Within DFT (PBEsol), Zn incorporated on the Ag sublattice in tetragonal Ag4 S1 Se1 in No. 99 (1 in 16) is found to have a calculated E_LUMO − E_HOMO of 0.000 eV.
Ge incorporated on the As sublattice in orthorhombic As1 Ga1 In1 Sb1 in No. 24 (25% Ge) was studied in DFT (r2SCAN), where its calculated E_LUMO − E_HOMO equals 0.000 eV.